NbMoW10 (space group P-1, triclinic)
functional: r²SCAN
ρ: 17.50 g/cc
⟨d_NN⟩: 2.738 Å
unit-cell parameter a: 5.265 Å
unit-cell edge length b: 6.361 Å
lattice parameter c: 6.914 Å
Mo-site bond length averaged over the 8 nearest neighbours: 2.753 Å

Ag2B2SSe3 (space group C2, monoclinic)
functional: TM
remark: doubtful
direction-averaged hole mass m_h (harmonic mean): 0.342 m0

TaTi5C4Si2 (space group P3m1, trigonal)
functional: AM05
remark: doubtful: it includes the strain energy of another functional's geometry
ΔH_f: -0.86 eV/atom

Ag2Al (space group I4/mmm, tetragonal)
functional: RPA@r2SCAN
ΔH_f: -0.04 eV/atom

Sc2CuAgSn2S6 (space group Cm, monoclinic)
functional: r2SCAN+rVV10
remark: doubtful: the cell and its end members may not have kept one structure
energy relative to the composition-weighted average of ScCuSnS3 and ScAgSnS3 in their Cmc21 forms: 18.76 meV per atom

PbCd3Se4 (space group I-42m, tetragonal)
functional: MS1
m_e*: 0.55 m0

MgCdZn2Se4 (space group R3m)
functional: GGA-PBEsol
remark: without LO-TO splitting
highest optical phonon frequency at Γ: 305 1/cm

CTAS (Ca3Al3Si2TaO14)
functional: r²SCAN
ΔH_f: -3.30 eV/atom

NaAlTe2 (space group P-3m1, trigonal)
functional: GGA-PBEsol
average volume per atom: 26.6 A^3/atom

LaPd5Sn2 (space group I4/mmm, tetragonal)
functional: GAM
N(E) within ~0.4 eV of E_F: 0.373 states/eV per atom

SrCuBi (space group P63/mmc)
functional: MACE-MPA-0+D3(BJ) (machine-learned potential)
remark: without LO-TO splitting
highest optical phonon frequency at Γ: 156 1/cm

Rh5Pb3 (space group Cmmm, orthorhombic)
functional: PET-OMat-S (machine-learned potential)
average volume per atom: 17.7 A^3/atom